crystal & space group & case & method & remark & result \\
\hline
a shorted capacitor of polar (Pca21) HfO2 (001) between Hf(0001) electrodes & - & 8 cation planes thick, hcp Hf strained to fit the film, abrupt single-domain model, polarization counted from cubic fluorite & r²SCAN+rVV10 & this method missed its lab check; the electrode is strained by up to 5.6%; includes any change in the interface's bonding & change in the electron barrier on polarization switching (pointing away from the electrode minus toward it) -0.43 eV; change in the electron barrier on polarization switching (pointing away from the electrode minus toward it, scaled to a thick film) -0.39 eV; effective screening length -0.031 Å \\
4H-SiC & - & defect pair of chlorine at the carbon position and a silicon vacancy, 4H polytype, charge +1, spin 1, on the hexagonal site of Si and the quasi-cubic site of C, about Cs symmetry, nucleus: C with 4 Si at 1.88 to 1.89 Å, 2.96 Å from the atom with the most spin, mean of 2 alike & PBEsol on HSE06 geometries & - & isotropic ¹³C hyperfine coupling a 6.17 MHz; axial ¹³C hyperfine coupling b (A∥ = a + 2b) 1.75 MHz; net spin on the atom (in its Voronoi cell) 0.033 electrons \\
diamond cubic Si & Fd-3m & In on Si's site next to a vacancy of Si, charge -1, spin 1, about D3d symmetry, nucleus: Si with 3 Si at 2.35 to 2.39 Å and 1 In at 2.83 Å, with the most spin, mean of 6 alike & r²SCAN on HSE06 geometries & the isotropic part lacks core polarization & isotropic ²⁹Si hyperfine coupling a -96.9 MHz; axial ²⁹Si hyperfine coupling b (A∥ = a + 2b) -10.6 MHz \\
single Cu adatom on Cu(111) with 25% of the surface-layer atoms replaced by Pb & - & - & transition-state theory on RPBE with r²SCAN+rVV10's prefactor & not checked against measurements; the added element's arrangement is assumed & rate per path of hopping in the easiest direction (25 °C) 130000 s⁻¹; rate per path of hopping in the easiest direction (100 °C) 3.8e+06 s⁻¹; rate per path of hopping in the easiest direction (250 °C) 1.8e+08 s⁻¹; rate per path of hopping in the easiest direction (400 °C) 1.5e+09 s⁻¹ \\
amorphous InGaZnO4 & - & O atom (bonded to 1 In and 3 Zn at 1.94 to 2.33 Å), defect-free, quenched sample 1 & r²SCAN with semicore states & such values missed their lab check; a learned potential made the glass & quadrupole coupling C_Q of ¹⁷O 3.73 MHz \\
Ir & Fm-3m & (132) surface plane, unreconstructed, vicinal to (111) & r²SCAN+rVV10 on rescaled PBEsol geometries & not checked against measurements & surface energy 3.52 J/m² \\
La-doped wurtzite Al0.67Sc0.33N with La on 12.5% of cation sites & - & stress-free, one quasi-random Al26Sc16La6N48 cell, uniform polarization reversal through the layered hexagonal structure & r²SCAN+rVV10 & not checked against measurements & switching barrier 136.8 meV per formula unit; energy of the reversed state relative to the start, with the dopants left in place 21.6 meV per formula unit; spontaneous polarization (half the charge switched along c) 100.6 μC/cm² \\
Cp adsorbed on Si-terminated CoSi2(111) precovered with 16.1 Si per nm² & - & 1.12 nm² cell & RPBE//rev-vdW-DF2 & the same calculation in rev-vdW-DF2 missed its lab check on clean surfaces & formation energy (against CH4(g) and H2(g)) 6.60 eV; change in adsorption energy from the clean surface (positive if weaker) -0.36 eV \\
GaAs (space group F-43m) doped with 3.4×10²⁰ cm⁻³ Ge occupying 1.56% of the As sublattice & - & periodic array of neutral dopants, at the undoped r2SCAN lattice, no spin-orbit coupling & TASK on r²SCAN geometries & not checked against measurements & Fermi level below the valence band edge 0.144 eV; Fermi level below the conduction band edge 1.635 eV \\
gas-phase dissociative ionization e⁻ + SnHMe2 → SnMe2⁺ + H + 2 e⁻ & - & - & PBE0-D3(BJ)//ωB97X-D3(BJ) & not checked against measurements & thermochemical threshold energy at 0 K 9.50 eV \\
amorphous In-Ga-Zn oxide (In:Ga:Zn = 10:1:1) & - & In atom (neighbours O at 2.12, 2.13, 2.15, 2.18, 2.29 and 2.31 Å; nearest metal In at 3.11 Å; 2.67 Å from the defect) at interstitial H (charge +1; as a hydroxyl; nearest metals In at 2.6 Å, In at 2.7 Å, In at 2.8 Å, Ga at 3.0 Å and In at 3.2 Å) & DFT (r2SCAN) & not checked against measurements; a learned potential made the glass; without the cell's charged background, about 0.2 eV higher per unit of positive charge; with the core hole its sign may differ & initial-state In 1s binding-energy shift (relative to its element's mean in the defect-free film) -0.03 eV; initial-state In 1s binding-energy shift (relative to the same atom without the defect) 0.40 eV \\
amorphous HfO2 surface with an OH density of 6.7 nm⁻² & - & reaction O-H* + Hf(NMe2)4 → O-Hf(NMe2)3* + HNMe2 (Hf(NMe2)4 = tetrakis(dimethylamido)hafnium) at a full inhibitor layer of ethanethiol (bound by EtSH + OH* → C2H5S* + H2O; 3.3 per nm²), less one molecule per cell,, 1.19 nm² cell & rev-vdW-DF2//r²SCAN+rVV10 & not checked against measurements; one patch of a glass that a learned potential made; the separated products may be too high & reaction energy (from the separated reactants to the separated products) -1.23 eV \\